DFT results

When an O atom (bonded to 2 In and 1 Ga; 3.18 Å from the defect) at interstitial H (charge +1; as a hydroxyl; nearest metals Ga at 2.4 Å, In at 2.7 Å, Zn at 2.9 Å, In at 2.9 Å and Zn at 3.2 Å) in a-InGaZnO₄ (low density, 4.75 g/cc) is calculated with r²SCAN (remark: such values missed their lab check; a learned potential made the glass), the nuclear quadrupole coupling constant C_Q of ¹⁷O is 5.21 MHz and the η_Q is 0.34.